| Formula | Symmetry | Functional | Remark | Formation energy referenced to the Pm phases of In₃Ga₅C₆ and Tl₅In₃C₆ [meV atom⁻¹] |
|---|---|---|---|---|
| ordered Tl₂In₁.₅Ga₀.₅C₃ | Pm | r2SCAN | doubtful: the cell and its end members may not have kept one structure | 23.37 |